Computed values

We ran optB88-vdW//rev-vdW-DF2 on CNH* → NH* + C* on Ru(10-15) (remark: the same calculation in rev-vdW-DF2 missed its lab check) and found that its E_a from the adsorbed reactant is 1.10 eV.